## F_O defect in amorphous InGaZnO4 with a low mass density of 4.75 g cm⁻³, threefold O site in the pristine host, with Zn at 2.06 Å and In at 2.07 and 2.09 Å
HISS results
remark: a learned potential made the glass; not checked against measurements; one site in one model
O-vacancy filling reaction energy vs. ½F2 (q_empty = 0, q_filled = +1, E_F at CBM, favorable below zero): -3.28 eV
O-vacancy filling reaction energy vs. ½F2 (q_empty = +2, q_filled = +1, E_F at CBM, favorable below zero): -5.02 eV